Computed values

According to ωB97M-V//r2SCAN+rVV10, the reaction O-H* + Hf(NO3)4 → O-Hf(NO3)3* + HNO3 at a full inhibitor layer of butanethiol (bound by BuSH + OH* → C4H9S* + H2O; 3.3 per nm²), less one molecule per cell, on amorphous HfO2 with 6.7 OH per nm² (1.19 nm² cell) (remark: not checked against measurements; one patch of a glass that a learned potential made) has an overall reaction energy, separated reactants to separated products of -0.52 eV.